Task: estimate the PBEsol result for manganese in an interstitial position (Mnᵢ) in zinc-blende gallium monoarsenide in #216 (net charge: +2, number of unpaired electrons: 5).
Answer: distance from Mn to As (the 4 nearest As) 2.51 Å, stretching force constant between Mn and As (the 4 nearest As) 3.9 eV/Å², distance from Mn to Ga (the 6 nearest Ga) 2.92 Å and stretching force constant between Mn and Ga (the 6 nearest Ga) 1.2 eV/Å²

Q: What does transition-state theory with Eckart tunneling on PW6B95-D3(BJ)//ωB97X-D3(BJ) give for the gas-phase proton-transfer reaction HfFI₃ + HI → HfI₄ + HF (remark: the same calculation in ωB97M-V missed its lab check on rates)?
A: The log10 of the rate constant in cm³ molecule⁻¹ s⁻¹ (100 °C, high-pressure limit) is -19.6, the log10 of the rate constant in cm³ molecule⁻¹ s⁻¹ (200 °C, high-pressure limit) is -18.4, the log10 of the rate constant in cm³ molecule⁻¹ s⁻¹ (300 °C, high-pressure limit) is -17.6 and the log10 of the rate constant in cm³ molecule⁻¹ s⁻¹ (400 °C, high-pressure limit) is -17.0.

Task: estimate the r2SCAN+rVV10//rev-vdW-DF2 result for SiHCl₃ on Co/Si-terminated CoSi(100) in the presence of preadsorbed CO (3.4 × 10¹⁴ cm⁻²) (periodic surface cell of 1.17 square nanometres) (remark: the same calculation in rev-vdW-DF2 missed its lab check on clean surfaces; an adsorbed state may be short-lived; the slab's lower magnetic state isn't used).
Answer: adsorption energy (negative if bound) -1.67 eV

Task: estimate the HSE06 result for fluorine in an interstitial position (Fᵢ) in hafnium zirconate in #2 (chemically ordered alloy) (remark: the guest may have taken a host atom's site).
Answer: distance from the F atom to its nearest neighbour, Hf (charge +3) 2.16 Å

Task: estimate the r2SCAN on r2SCAN+rVV10 geometries result for an F atom (in F2N; bonded to N; accepting an H bond from O; one of 2 alike) of reacted NF3 (split into F2N (on Ge) and F (on Si)) on Si₀.₅Ge₀.₅(100) with OH and H coadsorbed at the Si and Ge sites, respectively, of every dimer, on alternate sides of the row (coverage = 0.82/nm2) (remark: one random arrangement of the alloy; other products may be lower).
Answer: Bader charge of F (ground state) -0.39 e and range of the initial-state F 1s shifts over the like atoms (highest less lowest) 0.06 eV

Task: estimate the HSE06 ΔSCF on r2SCAN+rVV10 geometries result for an O atom (bonded to C and Si; accepting an H bond from N, accepting an H bond from O) of intact adsorbed (3-aminopropyl)triethoxysilane on amorphous Al₂O₃ surface at a coverage of 7.2 OH per nm² (coverage = 0.45/nm2) (remark: not checked against measurements; one small patch, and a learned potential made the glass; the surface is metastable, as it has a lower form).
Answer: core-level O 1s binding-energy shift (relative to O bonded to C and Si in gaseous APTES) 0.36 eV

Task: estimate the HSE06 (partly with r2SCAN force constants) + T-matrix and Boltzmann transport result for aluminum on the zirconium site (Al_Zr) in monoclinic zirconium oxide in #14 (-1 charge state, 1 × 10²⁰ defects per cm³, at 300 K within the relaxation time approximation, excluding scattering by free carriers) (remark: the same calculation in r2SCAN missed its lab check on dopants that give free carriers; the defect's scattering is probably a little low; the host's anharmonic force constants fit less well than usual).
Answer: phonon mean free path (below which 50% of the heat is carried) 25 nm

Q: What does PBEsol on r2SCAN geometries give for Li_W substitutional defect in amorphous Ni₅₅W₄₅ (averaged over the different sites) (remark: not checked against measurements; a learned potential made the glass; only 1 site gave a value; sites were chosen for an easy hop of the host's atom)?
A: The binding energy to a neighbouring W vacancy (positive if they attract) is 0.01 eV and the barrier to hop into a neighbouring W vacancy is 0.19 eV.

Q: What does PBEsol on rescaled r2SCAN geometries give for a freestanding 1.16-nm-thick (110)-oriented thin film of ditantalum silicide in #140 (slab of 11 atomic planes cleaved to leave Ta 0.75 Å above the underlying Si plane on each face, conduction along [001] at 300 K) (remark: not checked against measurements)?
A: The ballistic conductance per width (Fermi level shifted by -0.2 eV) is 8.68 G₀/nm, the ballistic conductance per width (Fermi level shifted by -0.1 eV) is 9.78 G₀/nm, the ballistic conductance per width (Fermi level shifted by +0.1 eV) is 10.0 G₀/nm and the ballistic conductance per width (Fermi level shifted by +0.2 eV) is 8.93 G₀/nm.

Q: What does optB88-vdW//rev-vdW-DF2 give for the surface step Ir(acac)3* → Ir(acac)2* + acac* on a slab of Ir(211) carrying 1.1 preadsorbed acetylacetonate per nm² (1.82 nm² cell, acac: acetylacetonate) (remark: the same calculation in rev-vdW-DF2 missed its lab check on clean surfaces' barriers; any barrier to entering the layer is left out; DFT didn't follow the whole path)?
A: The energy of the transition state relative to the gas-phase reactant is -1.75 eV.

Task: estimate the r2SCAN+rVV10 on rescaled rev-vdW-DF2 geometries result for Hf in place of one Mo atom in the top plane of the Mo(111) surface (remark: the same calculation in rev-vdW-DF2 missed its lab check on pure metals).
Answer: substitution energy (Hf taken from solid Hf, Mo returned to solid Mo) -0.82 eV and segregation energy (from the like site 5.2 Å deep, negative if this site is favored) -0.70 eV

Q: What does LAK ΔSCF on r2SCAN geometries give for a Ga atom (with a share of the trapped electrons; neighbours O at 1.83, 1.89 and 1.96 Å; nearest metal Zn at 2.55 Å; 1.4 Å from the defect) at an O vacancy (charge 0; the missing O was bonded to 1 Ga and 3 Zn; nearest metals Ga at 1.4 Å, Zn at 1.6 Å, Zn at 2.2 Å, Zn at 2.3 Å and Zn at 3.2 Å) in amorphous oxide of Ga and Zn in the atomic ratio 1:2 (remark: not checked against measurements; a learned potential made the glass)?
A: The core-level Ga 2p binding-energy shift (relative to its element's mean in the defect-free film) is -1.10 eV.

Task: estimate the ωB97M-V//r2SCAN+rVV10 result for the reaction Sc(dmae)2* + F* → Sc vacancy + ScF(dmae)2(g) (dmae = 2-dimethylaminoethoxide) at a top Sc atom (originally bonded to 5 F) on ScF3(100) at its fivefold site (1.62 nm² cell) (remark: not checked against measurements; a state may be metastable; includes a rearrangement of the surface; the vacancy's form may be peculiar to r2SCAN+rVV10).
Answer: desorption energy of the etch product 6.14 eV

Task: estimate the r2SCAN result for fcc Al Σ11 (113)[11̄0] symmetric tilt grain boundary containing Ga solute (one solute per 0.93 nm² of boundary area) (remark: this method missed its lab check).
Answer: segregation energy from a substitutional site in bulk Al (negative if bound) (most stable site) -0.14 eV

Q: What does rev-vdW-DF2 give for an adsorbed S monomer on ML 1T-PtSe₂ (remark: not checked against measurements)?
A: The adsorption energy from the free atom (negative if bound) is -2.188 eV.

Q: What does RPBE//rev-vdW-DF2 give for dissociation of adsorbed SiH₂Cl₂ into SiH₂Cl* and Cl* on Si-terminated NiSi₂(111) bearing 1.7 PF₃ per nm² (periodic surface cell of 1.15 square nanometres) (remark: any barrier to entering the layer is left out; only an estimate, as no saddle converged)?
A: The energy of the transition state relative to the gas-phase reactant is 0.95 eV.

Q: What does DD-r2SCAN give for hydrogen in an interstitial position paired with titanium on the hafnium site (Hᵢ–Ti_Hf) in monoclinic hafnium dioxide in #14 (total spin moment of 0 μB in the +1 charge state and 1 μB in the 0 charge state, with a metastable structure in the +1 charge state)?
A: The mass-weighted displacement ΔQ between the charge states (+1/0) is 1.75 amu^½ Å and the largest displacement of an atom between the charge states (+1/0) is 0.14 Å.

Task: estimate the rev-vdW-DF2 result for the dissociation of CH₂* into CH* and H* on the Si-terminated HfSi(210) surface (lattice parameters b < c < a) (remark: not checked against measurements).
Answer: reaction energy (each species adsorbed separately) 0.26 eV

Task: estimate the PBEsol ΔSCF on r2SCAN geometries result for Si on Sb's site next to a vacancy of Sb in zinc-blende GaSb in F-43m (charge +2, atom: Ga with 1 Si at 2.39 Å and 2 Sb at 2.64 Å, 2.4 Å from the defect) (remark: such values missed their lab check, which had only other elements; one k-point can split like atoms by about 0.3 eV; less sure, as charge may have moved towards the hole).
Answer: core-level Ga 2p binding-energy shift (relative to the perfect crystal) 0.42 eV

Q: What does r2SCAN + defect scattering theory give for N at a vacancy of Pt near Pt on Al's site in Pt₂Al₃ in #164 (replacing one 1a Al atom) (remark: not checked against measurements)?
A: The residual resistivity in the dilute limit (averaged over directions) is 58.8 μΩ cm per at.%, the residual resistivity in the dilute limit (along a) is 41.4 μΩ cm per at.% and the residual resistivity in the dilute limit (along c) is 93.6 μΩ cm per at.%.

Q: What does HSE06 on r2SCAN geometries give for an O atom (bonded to 3 Zn at 1.87 to 1.90 Å) in amorphous In-Zn oxide (In:Zn = 1:3) (defect-free, quenched sample 6) (remark: such values missed their lab check; a learned potential made the glass)?
A: The quadrupole coupling C_Q of ¹⁷O is 4.34 MHz.

Task: estimate the LAK on r2SCAN geometries result for an O atom (bonded to 2 Ga and 1 Zn; 3.17 Å from the defect) at an O vacancy (charge 0; the missing O was bonded to 2 Ga and 1 Zn; nearest metals Ga at 1.4 Å, Ga at 1.7 Å, Zn at 2.3 Å, Ga at 3.1 Å and Ga at 3.1 Å) in amorphous oxide of Ga and Zn in the atomic ratio 2:1 (remark: such values missed their lab check; a learned potential made the glass).
Answer: quadrupole coupling C_Q of ¹⁷O 4.63 MHz

Task: estimate the r2SCAN result for hydrogen interstitial (H_i) in a-In-Ga-Zn-O with In:Ga:Zn = 3:1:2 (mean over O sites coordinated by 2 Ga and 1 Zn) (remark: a learned potential made the glass; not checked against measurements).
Answer: energy relative to the average O site (charge +1) -0.05 eV

Task: estimate the r2SCAN+rVV10//rev-vdW-DF2 result for the reaction SiH₃N(CH₃)₂* → N(CH₃)₂* + SiH₃* on Si-terminated C54-TiSi₂(111) precovered with 13.2 F per nm² (periodic surface cell of 1.36 square nanometres) (remark: the same calculation in rev-vdW-DF2 missed its lab check on clean surfaces' barriers; the layer has a lower arrangement that the search missed; the barrier may be too high, as the path starts above the reactants' lowest state; the surface itself rearranges; counts from the reactant's rearranged layer; the top may be too high, as its layer is in a higher form than the reactant's; the search may have missed a lower arrangement of the layer; may include a further rebuilding of the surface; the layer is metastable; any barrier to entering the layer is left out).
Answer: energy of the transition state relative to the gas-phase reactant -0.01 eV